Computed values

According to DFT-PBEsol, Cd4FeOSe4 (space group I-4) has a density of states within about 0.4 eV of the Fermi level of 0.315 states/eV per atom, a spin polarisation near the Fermi level of -93.77 % and a largest spin moment on one atom of 3.205 μB. At the DFT (r2SCAN) level, a neutral native As interstitial in In6N5As (space group P31m, trigonal) (supercell size: 36 atoms) shows a largest shift of a host atom of 1.139 Å. According to DFT (r2SCAN), the neutral S vacancy (site 3 of 5) in Cd5ZnS5Te (space group Cm, monoclinic) (supercell size: 36 atoms) has a mean outward shift of the defect site's first shell of neighbours of -0.321 Å and a largest shift of a host atom of 0.611 Å. At the DFT (r2SCAN) level, a (11-20)-oriented surface of BaZn2Al (space group R3m, rhombohedral) (thickness t = 6.5 Å) (remark: doubtful) shows a density of states within about 0.2 eV of the Fermi level of 0.665 states/eV per atom. According to PET-OMat-S (machine-learned potential), Zr5TiBSb2 (space group Amm2, orthorhombic) has a shear modulus (Hill average) of 65.58 GPa, a Young's modulus (Hill average) of 165.4 GPa, a highest zone-centre vibration of the computed cell of 464.4 cm⁻¹, an energy of mixing from Ti6BSb2 and Zr6BSb2 in the P-62m structure of -9.085 meV/atom, a Poisson's ratio (Hill average) of 0.261 and a longitudinal speed of sound in a polycrystal of 5.396 km/s. According to rMS-RPBEl, the neutral Sb vacancy (site 4 of 4) in InAlAsSb (space group Cm, monoclinic) (32-atom cell, chemical potentials of the pure elements) (remark: doubtful: it includes the strain energy of another functional's geometry) has a defect formation energy of 2.04 eV. At the hybrid DFT (HSE06) level, Ni replacing Pt (9-fold site) in HfPtAl (space group P-62c, hexagonal) (substitution level 1/12) shows a density of states within about 0.4 eV of the Fermi level of 0.285 states/eV per atom. At the DFT (LDA) level, neutral O at an interstitial site in Na2LiCoH6 (space group P-3m1, trigonal) (60-atom cell, chemical potentials of the pure elements) (remark: doubtful: it includes the strain energy of another functional's geometry) shows a defect formation energy of -2.90 eV. At the DFT (r2SCAN) level, Te substituting for Se in plumboselite (Pb3SeO5) (space group Cmc21) (1 in 4) (remark: doubtful: it includes the strain energy of another functional's geometry) shows a substitution energy of -0.33 eV. According to r2SCAN+D3(BJ), Sb replacing W in ordered W0.25Mo0.75Se2 (space group P-6m2, hexagonal) (substitution level 1/4) has a net spin moment of the cell of 1 μB and a largest spin moment on one atom of 0.213 μB. At the HISS+SOC level, a (100)-oriented surface of SrPd2Sb (space group Pnma, orthorhombic) (thickness t = 7.8 Å) shows a work function of 4.17 eV. At the PBEsol+DMFT level, Co11Pb4Si (space group Pm-3m) shows a largest lasting moment of a d shell in the paramagnet of 1.788 μB, a largest instantaneous moment of a d shell of 1.924 μB and a mass enhancement of the quasiparticles of 2.104.